1. TiCoB in P-62m: DFT (r2SCAN) incompressibility 252 GPa
2. ZnNi<sub>3</sub>Al<sub>2</sub>O<sub>8</sub> in Cm: r2SCAN+U net magnetization 0.3 μB per atom
3. AcTe2S in Cmcm: rev-vdW-DF2 average volume per atom 30 Å^3/atom
4. Y<sub>2</sub>Pd<sub>3</sub>Te<sub>3</sub> in Imm2: r2SCAN+rVV10 mass per unit volume 7.20 g/cm3, cohesive energy E<sub>c</sub> 4.77 eV per atom
5. TlAuS<sub>2</sub> in P4bm: DFT (r2SCAN) E<sub>f</sub> -0.2 eV per atom
6. MnOF in Pmmn: r2SCAN+rVV10 average volume per atom 11 Å^3/atom
7. InCr5S8 in C2/m: DFT (r2SCAN) average volume per atom 18 Å^3/atom
8. Ra2SrUO6 in I4/m: DFT (r2SCAN) average volume per atom 18 Å^3/atom
9. ZnGeF<sub>6</sub> (zinc hexafluorogermanate) in R-3: hybrid DFT (HSE06) average volume per atom 13 Å^3/atom
10. monoclinic rubidium molybdate: r2SCAN+rVV10 mass per unit volume 4.01 g/cm3, energy relative to the most stable decomposition products -141 meV atom⁻¹, cohesive energy E<sub>c</sub> 5.02 eV per atom; vs observed: density 3.85 g/cm³
11. TiNiGa in P-62m: DFT (r2SCAN) E<sub>f</sub> -0.6 eV per atom
12. Sr<sub>2</sub>MgTeO<sub>6</sub> in C2/m: DFT (r2SCAN) net magnetization 0.0 μB per atom